Simulation summary

When tetragonal Ga$_2$ZnCuY [I-4m2, #119] is calculated with r2SCAN, the interband ε2 (3 eV) is 11 and the interband ε2 (5 eV) is 10.
When hexagonal In$_2$AuAgO$_4$ [P-6m2, #187] is calculated with r2SCAN, the interband ε2 (0.5 eV) is 0.00, the interband ε2 (0.75 eV) is 0.00, the interband ε2 (1 eV) is 0.00, the interband ε2 (1.25 eV) is 0.01, the interband ε2 (1.5 eV) is 0.05 and the interband ε2 (2 eV) is 0.08.